Formula & Space group & Theory & Remark & ΔH$_{mix}$ relative to Ta$_4$SeS$_{11}$ (Pm) and Nb$_4$SeS$_{11}$ (Pm) [meV atom⁻¹] \\
\hline
Nb$_2$Ta$_2$SeS$_{11}$ & No. 6 & vdW-DF-C09 & doubtful: it includes the strain energy of another functional's geometry & -2.888 \\